Nb3O (R-3c) by r2SCAN meta-GGA => crystallographic density Dx 8.22 g/cm³, formation energy ΔEcp relative to the most competing phases 142 meV/atom, cohesive energy (E_coh) 6.50 eV/atom, D(EF) 0.62 per eV per atom
KGe3As3 (Pnma) by r2SCAN meta-GGA => high-frequency dielectric constant ε∞ (r2SCAN) 10.24
AgCu2SbTe4 (I-4) by r2SCAN+rVV10 => E_f 0.0 eV/atom
Sr2La2CoW2O12 (R-3m) by spin-polarised G₀W₀@HSE06 (with r2SCAN+U's spin-orbit coupling added) => conduction-band-edge exchange splitting ΔEex (G₀W₀/HSE06 + SOC) 0.12 eV, QP band gap Eg (G0W0/HSE06, with SOC) 2.96 eV, E(lowest empty d) − E_CBM (G₀W₀/HSE06 + SOC) 0.00 eV